Simulation summary

amorphous SiO2 with 4.1 OH/nm², band of the antisymmetric Si-O stretch of O bonded to two Si (one mode per cell) at the reacting site after the step O-H* + SiH3(NiPr2) → O-SiH3* + HNiPr2, cell covering 1.5 square nanometres; rev-vdW-DF2 (remark: not checked against measurements; one small patch, and a learned potential made the glass; the product may have lower forms); surface-normal component of the infrared intensity per cell 120 km/mol
aqueous cleavage of the Sn-O bond of Sn(CH3)(OH)2-OSn(OH)2CH3 (a cluster model of a tin-oxo resist) by two HF, extra explicit H2O: 3, etchant: 1 mol/L, preassociated, pathway: metal binds incoming ligand first; ωB97M-V/C-PCM//B3LYP-D4 (remark: this method missed its lab check; includes the metal's uptake of water; the metal may hold too few waters; forms with a further bridge, which can be much lower, were left out); Gibbs free energy of the product complex relative to the separated reactants at 25 °C -70.9 kJ mol⁻¹
zinc-blende gallium arsenide in F-43m, no. 216, defect pair of O replacing As and Si replacing Ga (OAs–SiGa), charge -1, spin 1/2, about Cs symmetry, nucleus: Ga with 4 As at 2.46 to 2.48 Å, 4.48 Å from the atom with the most spin, mean of 2 alike; DD-PBE0 on HSE06 geometries (remark: this charge is never the stable one; the isotropic part lacks core polarization); ⁶⁹Ga isotropic hyperfine coupling 158 MHz; ⁶⁹Ga anisotropic hyperfine parameter b (A∥ = a + 2b) 5.34 MHz
dissociation of adsorbed Al(CH3)2Cl into adsorbed Al(CH3)Cl and CH3 on the Al/Ir-terminated IrAl(110) surface bearing 9.8 F atoms per nm², 1.02 nm² of surface per periodic cell; harmonic transition-state theory on RPBE//rev-vdW-DF2 (remark: the layer has a lower arrangement that the search missed; the barrier may be too high, as the path starts above the reactants' lowest state; the saddle has no imaginary mode on a rigid slab; the surface itself rearranges; the layer rearranges into a higher form than its reference, and a lower one may exist; the search may have missed a lower arrangement of the layer; may include a further rebuilding of the surface; an earlier saddle may be higher; may be too fast, as any rise to the separated fragments isn't counted; further bonds break past the saddle); log10 of the reactive sticking coefficient at 300 °C, neglecting site blocking by the layer -2.8
MoCl4 adsorbed on Si-terminated tetragonal MoSi2(112) precovered with 4.0 N(CH3)2 per nm², 1.24 nm² cell; rev-vdW-DF2 (remark: a rough estimate, and no saddle; the path's top lies elsewhere); energy barrier for the molecule to penetrate the adlayer, relative to the gas phase 0.23 eV
wurtzite ZnS alloyed with Ca at 33.3% of the cation sites, cell and ions relaxed to zero stress, single Zn32Ca16S48 SQS cell; r2SCAN+rVV10 (remark: not checked against measurements); open-circuit longitudinal sound velocity along the c axis 4.37 km/s
a-InGaZnO (In:Ga:Zn = 3:2:1), O atom (bonded to 1 In and 2 Ga; 3.23 Å from the defect) at an O vacancy with one H 2.8 Å away (charge -1; as H on metal; the missing O was bonded to 4 In; the metals nearest to the vacant site are In at 1.7 Å, In at 2.0 Å, In at 2.2 Å, In at 2.4 Å and Ga at 3.4 Å); DFT-r2SCAN (remark: not checked against measurements; a learned potential made the glass; it may ionize in a larger cell; metals trap two of the electrons, and in HSE06 such forms are almost never as stable as charge +1; without the cell's charged background, about 0.2 eV higher per unit of positive charge; with the core hole its sign may differ); ΔEB(O 1s, initial state) with respect to the pristine-film O average 0.21 eV; O 1s BE shift (initial state only, same atom, defective minus pristine) -0.29 eV
aqueous-phase scission of the germanium–silicon bond in Ge(SiH3)(OH)F-SiH3 (a molecular model for SiGe) by the F⁻ ion, 3 added explicit waters, c(etchant) = 1 mol/L, along the associative path; LC-ωPBE-D3(BJ)/SMD//B3LYP-D4 (remark: this method missed its lab check; no saddle was found, so a constrained structure stands in for it); relative Gibbs energy of TS1 (Ge-F formation, 25 °C, separated reactants taken as zero) 44.2 kJ mol⁻¹
P3̅m1 HfS2 with Nb at 6.2×10²⁰ cm⁻³ on 4.17% of Hf sites, bulk layered crystal, periodic array of neutral dopants, at the undoped r2SCAN+rVV10 lattice, site symmetry 2/m, no spin-orbit coupling; LAK on r2SCAN+rVV10 geometries (remark: not checked against measurements; another form is close in energy, and other methods may prefer it); mean energy of the minority-spin Nb d level in the conduction band above the valence band edge 1.66 eV; bottom of the minority-spin niobium d level in the conduction band above the valence band edge 1.50 eV; top of the spin-minority Nb d states lying in the conduction band relative to the valence band maximum 1.74 eV; occupation of the minority-spin Nb d state in the CB 0.0 %; fraction on the niobium atom of the minority-spin Nb d level in the conduction band 44 %
thermal ALD of RhSi on Si-terminated MnP-type RhSi(011) (axes b < a < c) from Rh(acac)(CO)2, then Si2H6, doses: 10 Pa for 2 s then 100 Pa for 10 s, with 5 s purges, acac: acetylacetonate; a mean-field microkinetic model on rev-vdW-DF2 (worse than guessing on published processes) (remark: this model missed its lab check; growth from the precursor alone may be false; the precursor already loosens a ligand as it lands; the model has no sink for the precursor's carbon, so any that stays limits growth; saturation is unsure, as dense layers rebuild the surface; self-limited growth, with solid SiO2 favoured; the cycles swing, perhaps falsely, and their mean is taken); net Rh gain per ALD cycle at a substrate temperature of 400 °C 1.7 atoms/nm²; net Si gain per ALD cycle at a substrate temperature of 400 °C 2.3 atoms/nm²
α-Al2O3 (0001) (hydroxylated, bridging OH: 15.3 nm⁻²), Ru atom (in a molecule with no bond to the surface; bonded to 7 C) of intact adsorbed tricarbonyl(1,3-cyclohexadiene)ruthenium, adsorbate coverage of 0.73 per nm²; PBEsol ΔSCF on r2SCAN+rVV10 geometries (remark: its lab check passed, but had no case like this; its calibration, in a metal, may not carry over; less sure for a transition metal in a compound); Ru 3d5/2 core-level binding energy (CLBE, from the surface's pre-adsorption vacuum level, aligned to one measured peak) 286.36 eV
In-Zn-O in the amorphous phase (In:Zn at. ratio 1:3), O atom (of a hydroxyl; neighbours In at 2.10 Å (which has 6 O), In at 2.20 Å (5 O), In at 2.32 Å (6 O); H at 0.973 Å; 0.97 Å from the defect) at interstitial H (charge +1; as a hydroxyl; nearest metals Zn at 2.3 Å, In at 2.5 Å, In at 2.5 Å, In at 2.7 Å and In at 2.8 Å); HSE06 ΔSCF on r2SCAN geometries (remark: a learned potential made the glass; without the cell's charged background, about 0.2 eV higher per unit of positive charge); O 1s core-level binding energy shift relative to the O average in the defect-free film 1.88 eV
In-Ga-O in the amorphous phase (In:Ga at. ratio 1:5), Ga atom (bonded to 4 O at 1.82 to 1.89 Å) (the 2nd highest in coupling of 4 such), pristine, quenched model 4; r2SCAN with semicore states (remark: such values missed their lab check; a learned potential made the glass); ⁷¹Ga C_Q 15.2 MHz
monoclinic gallium oxide, Na replacing Ga (NaGa), Ga site type: 6 × O at mean 2.00 Å, spin polarization 1 μB at q = -1 and 0 μB at q = -2; DFT-HSE06 (remark: the carrier changes its orbital on the way; the host also self-traps holes; from an extrapolated curve; such barriers missed their lab check, and real ones can be far lower); classical barrier for hole capture at charge state -2 (configuration-coordinate diagram) 0.05 eV
monoclinic zirconia in P21/c, no. 14, defect pair of Al replacing Zr and N replacing O (AlZr–NO), charge +1, spin 1/2, on the O site with 3 Zr at a mean 2.09 Å, about C1 symmetry, nucleus: Zr with 6 O at 2.03 to 2.30 Å and 1 N at 2.24 Å, 2.24 Å from the atom with the most spin; DD-PBE0 on HSE06 geometries (remark: this charge is never the stable one; the isotropic part is numerically unsure by about 3 MHz; the isotropic part lacks core polarization); isotropic ⁹¹Zr HFCC 7.49 MHz
4H-silicon carbide in P63mc, no. 186, defect pair of P replacing Si and the Si vacancy (PSi–VSi), first defect on the hexagonal (h) and second on the cubic (k) Si site, net magnetic moment 2 μB when the charge is -1 and 1 μB when it is -2; DD-r2SCAN (remark: such values missed their lab check); vertical optical emission energy, conduction band to defect, charge -1 before capture 0.66 eV; vertical defect-to-conduction-band transition energy, initial charge -2 1.37 eV; vertical PL energy, valence band hole captured by the defect at q = -2 2.13 eV; vertical excitation energy from the VBM to the defect level, initial charge state -1 2.85 eV